Calculations on the initial uptake of WF6 with no inhibitor on clean W(110) vs. amorphous HfO$_{2}$ with 6.7 OH/nm² (precursor pressure of 10 Pa) with transition-state theory on rev-vdW-DF2//r²SCAN+rVV10 (no better than guessing on published processes) (remark: this method missed its lab check on sticking probabilities; first steps on ideal surfaces, not a film's selectivity; one patch of a glass that a learned potential made; this approach missed its lab check on selectivity; uptake on HfO2 may be too high) yield a log10 uptake rate on W(110) minus log10 uptake rate on HfO$_{2}$ at 250 °C of 0.0, a log10 uptake rate on W(110) minus log10 uptake rate on HfO$_{2}$ at 400 °C of 0.0 and a log10 uptake rate on W(110) minus log10 uptake rate on HfO$_{2}$ at 550 °C of 0.0.